First-principles data

Hg2P2O7·2H2O in P-1, triclinic, V_O, chemical potentials from equilibrium with the compound's decomposition products, position 2i, (x, y, z) = (0.12, 0.17, 0.56) by r²SCAN with HSE06 band edges (remark: further charges may be stable) -> E_f(q = +2, EF = E_VBM) -2.43 eV, E_f(q = 0, EF = E_VBM) 2.68 eV
chalcopyrite CuGaSe2 in I-42d, tetragonal, Mg_Cu by r²SCAN with HSE06 band edges (remark: further charges may be stable) -> (+1/0) CTL above the VBM 1.34 eV, (+1/0) CTL below the CBM 0.01 eV
SrNi2P2(001) surface in I4/mmm, tetragonal, top layer Sr, then P and, on the other side, top layer P, then 2 Ni by r²SCAN -> average surface energy 0.99 J m-2, average of the principal surface stresses (mean of both faces, tension positive) -0.3 N/m
BiTa3O9(10-1) surface in P21/m, monoclinic, top layer Bi, then 2 O by r²SCAN -> γ_surf 0.82 J m-2
Ce3ScO4Br4 in Amm2 by r²SCAN+rVV10 -> shortest Sc–O distance 2.05 Å, shortest Ce–O distance 2.34 Å, shortest Ce–Br distance 3.15 Å
Ca2B6O11 in P21/c, O vacancy, site 4e at 0.07 0.2 0.15 by r²SCAN with HSE06 band edges (remark: further charges may be stable) -> zero-phonon line (ZPL) for hole capture at q = +1 4.00 eV, dFC (hole capture, initial charge state +1) 2.45 eV, ⟨ħω⟩ (h⁺ capture, initial q = +1) 98 meV, Huang–Rhys factor S (lower bound, hole capture, q = +1) 24.9, classical barrier for nonradiative hole capture in charge state +1 0.25 eV, emission maximum assuming radiative hole capture by a center of charge +1 1.56 eV
hexagonal diamond Si in P63/mmc, interstitial Cu by HSE -> (+1/0) CTL above the VBM 0.76 eV, (+1/0) CTL below the CBM 0.21 eV; vs expt.: Si (Fd-3m): defect level below the conduction band = 0.15 eV (for Cu, donor, interstitial Cu)
CuInS2(100) surface in Pna21, orthorhombic, top layer CuInS, then S, from the bulk band edges by r²SCAN -> electron affinity 4.75 eV; vs expt.: CuInS2 (chalcopyrite, I-42d): electron affinity = 4.04 eV
MgTi3N4 in Cmmm, (201) surface, ending in MgTi3N4 over MgTi3N4 by r²SCAN -> vertical relaxation of surface nitrogen (negative towards the centre of the slab) 0.02 Å, vertical relaxation of surface magnesium (negative towards the centre of the slab) 0.07 Å, vertical relaxation of surface titanium (negative towards the centre of the slab) -0.13 Å
AgAl(S0.375Se0.625)2 in I-42d, tetragonal, substitutionally disordered alloy by HSE -> computed bandgap energy 2.55 eV
KHTeOF4(10-1) surface in P21, monoclinic, top layer a half-occupied layer of F, then a half-occupied layer of F and Te by r²SCAN -> γ_surf 0.16 J m-2
LiSrSb in Pnma, (101) surface, ending in Li over Sb, from the bulk band edges by HSE -> electron affinity 2.62 eV